First-principles data

Calculations on a surface As atom (bonded to 3 Ga, and to C of the adsorbate; 0.4 Å below the adsorbate-free surface's top heavy atom) beside intact adsorbed hexafluoroacetylacetone (enol) on bare GaAs(110) (coverage 0.74 per nm²) with HSE06 ΔSCF on r2SCAN+rVV10 geometries (remark: its lab check passed, but had no case like this) yield a core-level As 3d5/2 binding-energy shift (relative to the substrate's own line) of 0.60 eV.